When CuKSe (space group P63/mmc, hexagonal) is calculated with r²SCAN, the pressure coefficient of the band gap dE_g/dP is 85.4 meV/GPa, the calculated hydrostatic deformation potential of the gap (dE_g/dlnV) is -3.09 eV, the calculated logarithmic volume derivative of the minimum direct bandgap is -3.09 eV and the hydrostatic bulk modulus is 36.2 GPa. When C20H14CuN10O14S4 (space group P-1, triclinic) is calculated with r2SCAN+rVV10, the pressure coefficient of the band gap dE_g/dP is -73.8 meV/GPa, the calculated hydrostatic deformation potential of the gap (dE_g/dlnV) is 1.00 eV, the calculated logarithmic volume derivative of the minimum direct bandgap is 0.51 eV and the hydrostatic bulk modulus is 13.5 GPa. We ran r²SCAN on Ba2GaO6Sb (space group Fm-3m, cubic) and found that its pressure coefficient of the band gap dE_g/dP is 72.3 meV/GPa, its calculated hydrostatic deformation potential of the gap (dE_g/dlnV) is -11.5 eV, its calculated logarithmic volume derivative of the minimum direct bandgap is -11.5 eV and its hydrostatic bulk modulus is 159 GPa. We ran r²SCAN on Li3Ba2NbN4 (space group C2/c) and found that its pressure coefficient of the band gap dE_g/dP is 26.9 meV/GPa, its calculated hydrostatic deformation potential of the gap (dE_g/dlnV) is -1.78 eV, its calculated logarithmic volume derivative of the minimum direct bandgap is -2.58 eV and its hydrostatic bulk modulus is 66.2 GPa. When In3O3N (space group R-3m) is calculated with r²SCAN, the pressure coefficient of the band gap dE_g/dP is 23.8 meV/GPa, the calculated hydrostatic deformation potential of the gap (dE_g/dlnV) is -3.83 eV, the calculated logarithmic volume derivative of the minimum direct bandgap is -3.83 eV and the hydrostatic bulk modulus is 161 GPa. We ran r²SCAN on AgOPTh (space group P4/nmm, tetragonal) and found that its pressure coefficient of the band gap dE_g/dP is -32.4 meV/GPa, its calculated hydrostatic deformation potential of the gap (dE_g/dlnV) is 4.00 eV, its calculated logarithmic volume derivative of the minimum direct bandgap is 2.91 eV and its hydrostatic bulk modulus is 123 GPa. When K4InCl5 (space group C2/m) is calculated with r2SCAN+rVV10, the pressure coefficient of the band gap dE_g/dP is -32.1 meV/GPa, the calculated hydrostatic deformation potential of the gap (dE_g/dlnV) is 0.69 eV, the calculated logarithmic volume derivative of the minimum direct bandgap is 1.60 eV and the hydrostatic bulk modulus is 21.5 GPa. When titanium trichloride (TiCl3) (space group C2/m, monoclinic) is calculated with r2SCAN+U+rVV10, the pressure coefficient of the band gap dE_g/dP is -81.1 meV/GPa, the calculated hydrostatic deformation potential of the gap (dE_g/dlnV) is 1.26 eV, the calculated logarithmic volume derivative of the minimum direct bandgap is 1.27 eV, the logarithmic volume derivative of the magnetic moment is 0.07 and the hydrostatic bulk modulus is 15.5 GPa. We ran r²SCAN on ordered In1.75Ga0.25O3 (space group C2/c, monoclinic) and found that its pressure coefficient of the band gap dE_g/dP is 33.5 meV/GPa, its calculated hydrostatic deformation potential of the gap (dE_g/dlnV) is -5.78 eV, its calculated logarithmic volume derivative of the minimum direct bandgap is -5.68 eV and its hydrostatic bulk modulus is 172 GPa. We ran r²SCAN on B5H2LiO9 (space group P21/c, monoclinic) and found that its pressure coefficient of the band gap dE_g/dP is 140 meV/GPa, its calculated hydrostatic deformation potential of the gap (dE_g/dlnV) is -3.53 eV, its calculated logarithmic volume derivative of the minimum direct bandgap is -3.47 eV and its hydrostatic bulk modulus is 25.3 GPa. We ran r2SCAN+rVV10 on (ClO2)BF4 (space group Cc) and found that its pressure coefficient of the band gap dE_g/dP is 56.6 meV/GPa, its calculated hydrostatic deformation potential of the gap (dE_g/dlnV) is -1.01 eV, its calculated logarithmic volume derivative of the minimum direct bandgap is -1.01 eV and its hydrostatic bulk modulus is 17.9 GPa. We ran r²SCAN on Ge3KO9Ta (space group P-6c2, hexagonal) and found that its pressure coefficient of the band gap dE_g/dP is 56.2 meV/GPa, its calculated hydrostatic deformation potential of the gap (dE_g/dlnV) is -3.69 eV, its calculated logarithmic volume derivative of the minimum direct bandgap is -4.12 eV and its hydrostatic bulk modulus is 65.6 GPa. When C14H10 (space group P21, monoclinic) is calculated with r2SCAN+rVV10, the pressure coefficient of the band gap dE_g/dP is -139 meV/GPa, the calculated hydrostatic deformation potential of the gap (dE_g/dlnV) is 1.50 eV, the calculated logarithmic volume derivative of the minimum direct bandgap is 1.50 eV and the hydrostatic bulk modulus is 10.8 GPa. We ran r²SCAN on Cd2O3Zn (space group Imm2, orthorhombic) and found that its pressure coefficient of the band gap dE_g/dP is -1.2 meV/GPa, its calculated hydrostatic deformation potential of the gap (dE_g/dlnV) is 0.14 eV, its calculated logarithmic volume derivative of the minimum direct bandgap is 0.14 eV and its hydrostatic bulk modulus is 119 GPa. We ran r²SCAN on N3PTh3 (space group R-3, rhombohedral) and found that its pressure coefficient of the band gap dE_g/dP is -16.9 meV/GPa, its calculated hydrostatic deformation potential of the gap (dE_g/dlnV) is 1.80 eV and its hydrostatic bulk modulus is 106 GPa. As measured, CdS (P63mc) has a bulk modulus of 59 GPa. As measured, CdS (wurtzite, P63mc) has a pressure slope of the gap of 45 meV/GPa (direct gap). When cadmium sulfide (CdS) (space group R3m, rhombohedral) is calculated with r2SCAN+rVV10, the pressure coefficient of the band gap dE_g/dP is 36.4 meV/GPa, the calculated hydrostatic deformation potential of the gap (dE_g/dlnV) is -2.30 eV, the calculated logarithmic volume derivative of the minimum direct bandgap is -2.30 eV and the hydrostatic bulk modulus is 63.1 GPa. Experimentally, CrF3 (R-3c) has a bulk modulus of 29.2 GPa. We ran r2SCAN+U on CrF3 (space group P4/mbm) and found that its pressure coefficient of the band gap dE_g/dP is 16.5 meV/GPa, its calculated hydrostatic deformation potential of the gap (dE_g/dlnV) is -1.20 eV, its calculated logarithmic volume derivative of the minimum direct bandgap is -1.20 eV, its logarithmic volume derivative of the magnetic moment is 0.06 and its hydrostatic bulk modulus is 72.8 GPa. We ran r²SCAN on silver aluminum sulfide (AgAlS2) (space group R3m, rhombohedral) and found that its pressure coefficient of the band gap dE_g/dP is 34.9 meV/GPa, its calculated hydrostatic deformation potential of the gap (dE_g/dlnV) is -2.88 eV, its calculated logarithmic volume derivative of the minimum direct bandgap is -2.75 eV and its hydrostatic bulk modulus is 82.6 GPa. When FeAsO4 (space group P6422) is calculated with r2SCAN+U, the pressure coefficient of the band gap dE_g/dP is 47.6 meV/GPa, the calculated hydrostatic deformation potential of the gap (dE_g/dlnV) is -3.89 eV, the calculated logarithmic volume derivative of the minimum direct bandgap is -2.98 eV, the logarithmic volume derivative of the magnetic moment is 0.02 and the hydrostatic bulk modulus is 81.8 GPa. We ran r²SCAN on RbCuC2 (space group P42/mmc) and found that its pressure coefficient of the band gap dE_g/dP is -103 meV/GPa, its calculated hydrostatic deformation potential of the gap (dE_g/dlnV) is 1.76 eV, its calculated logarithmic volume derivative of the minimum direct bandgap is 1.76 eV and its hydrostatic bulk modulus is 17.2 GPa. We ran r²SCAN on CaF6Zn2 (space group P-31m, trigonal) and found that its pressure coefficient of the band gap dE_g/dP is 27.9 meV/GPa, its calculated hydrostatic deformation potential of the gap (dE_g/dlnV) is -2.29 eV, its calculated logarithmic volume derivative of the minimum direct bandgap is -2.89 eV and its hydrostatic bulk modulus is 82.1 GPa. When FeInVF6 (space group C2) is calculated with r2SCAN+U, the pressure coefficient of the band gap dE_g/dP is -31.6 meV/GPa, the calculated hydrostatic deformation potential of the gap (dE_g/dlnV) is 0.99 eV, the calculated logarithmic volume derivative of the minimum direct bandgap is 1.09 eV, the logarithmic volume derivative of the magnetic moment is 0.00 and the hydrostatic bulk modulus is 31.5 GPa. In the lab, Mg2SiO4 (Pnma) shows a bulk modulus of 129 GPa (olivine, 298 K). We ran r²SCAN on alpha-magnesium orthosilicate and found that its pressure coefficient of the band gap dE_g/dP is 51.8 meV/GPa, its calculated hydrostatic deformation potential of the gap (dE_g/dlnV) is -6.72 eV, its calculated logarithmic volume derivative of the minimum direct bandgap is -6.72 eV and its hydrostatic bulk modulus is 130 GPa. We ran r2SCAN+rVV10 on HfMo2O8 (space group P-3m1) and found that its pressure coefficient of the band gap dE_g/dP is -3.9 meV/GPa, its calculated hydrostatic deformation potential of the gap (dE_g/dlnV) is 0.03 eV, its calculated logarithmic volume derivative of the minimum direct bandgap is 0.25 eV and its hydrostatic bulk modulus is 8.6 GPa. We ran r²SCAN on potassium hexafluoroaurate (KAuF6) (space group R-3m, rhombohedral) and found that its pressure coefficient of the band gap dE_g/dP is -35.9 meV/GPa, its calculated hydrostatic deformation potential of the gap (dE_g/dlnV) is 0.77 eV, its calculated logarithmic volume derivative of the minimum direct bandgap is 0.61 eV and its hydrostatic bulk modulus is 21.4 GPa. When P2S8Sr3 (space group R-3c, rhombohedral) is calculated with r2SCAN+rVV10, the pressure coefficient of the band gap dE_g/dP is -41.9 meV/GPa, the calculated hydrostatic deformation potential of the gap (dE_g/dlnV) is 1.32 eV, the calculated logarithmic volume derivative of the minimum direct bandgap is 1.26 eV and the hydrostatic bulk modulus is 31.4 GPa. When CrO6P2 (space group C2/c, monoclinic) is calculated with r2SCAN+U, the pressure coefficient of the band gap dE_g/dP is -87.5 meV/GPa, the calculated hydrostatic deformation potential of the gap (dE_g/dlnV) is 3.38 eV, the calculated logarithmic volume derivative of the minimum direct bandgap is 3.38 eV, the logarithmic volume derivative of the magnetic moment is 0.05 and the hydrostatic bulk modulus is 38.6 GPa. We ran r2SCAN+U on Co2IrO9Sr3 (space group C2, monoclinic) and found that its pressure coefficient of the band gap dE_g/dP is -0.8 meV/GPa, its calculated hydrostatic deformation potential of the gap (dE_g/dlnV) is 0.12 eV, its calculated logarithmic volume derivative of the minimum direct bandgap is 0.10 eV, its logarithmic volume derivative of the magnetic moment is 0.19 and its hydrostatic bulk modulus is 149 GPa. When K2LiInMo3O12 (space group P21) is calculated with r²SCAN, the pressure coefficient of the band gap dE_g/dP is -12.0 meV/GPa, the calculated hydrostatic deformation potential of the gap (dE_g/dlnV) is 0.45 eV, the calculated logarithmic volume derivative of the minimum direct bandgap is 0.26 eV and the hydrostatic bulk modulus is 37.7 GPa. When Mo2O4Zn (space group P1, triclinic) is calculated with r2SCAN+U, the pressure coefficient of the band gap dE_g/dP is 21.4 meV/GPa, the calculated hydrostatic deformation potential of the gap (dE_g/dlnV) is -3.39 eV, the calculated logarithmic volume derivative of the minimum direct bandgap is -2.64 eV, the logarithmic volume derivative of the magnetic moment is 0.44 and the hydrostatic bulk modulus is 158 GPa. When C12H9EuN2O8 (space group Cc, monoclinic) is calculated with r2SCAN+rVV10, the pressure coefficient of the band gap dE_g/dP is 33.7 meV/GPa, the calculated hydrostatic deformation potential of the gap (dE_g/dlnV) is -0.79 eV, the calculated logarithmic volume derivative of the minimum direct bandgap is -0.79 eV, the logarithmic volume derivative of the magnetic moment is 0.11 and the hydrostatic bulk modulus is 23.4 GPa. We ran r2SCAN+rVV10 on MnS4Si (space group C2/m, monoclinic) and found that its pressure coefficient of the band gap dE_g/dP is -39.3 meV/GPa, its calculated hydrostatic deformation potential of the gap (dE_g/dlnV) is 1.11 eV, its calculated logarithmic volume derivative of the minimum direct bandgap is 1.36 eV, its logarithmic volume derivative of the magnetic moment is 0.21 and its hydrostatic bulk modulus is 28.2 GPa.